DFT results

orthorhombic EuB2O3F2 [Pmn21] | r2SCAN+U, with Eu²⁺ and U = 5 eV | E_g (r2SCAN+U, 4f electrons included) 5.27 eV